Formula & Case & Method & Remark & Initial-state O 1s binding-energy shift (relative to its element's mean in the defect-free film) [eV] & Initial-state O 1s binding-energy shift (relative to the same atom without the defect) [eV] \\
\hline
InGaZnO4 in the amorphous state & O atom (bonded to 1 In, 1 Ga and 2 Zn; 3.11 Å from the defect) at interstitial H (charge -1; as a hydroxyl; nearest metals Ga at 2.2 Å, Zn at 2.4 Å, Ga at 2.4 Å, In at 2.9 Å and Ga at 3.0 Å) & r²SCAN & not checked against measurements; a learned potential made the glass; metals trap two of the electrons, and in HSE06 such forms are almost never as stable as charge +1; includes a lasting rearrangement of the glass; without the cell's charged background, about 0.2 eV higher per unit of positive charge; with the core hole its sign may differ & 0.16 & -0.18 \\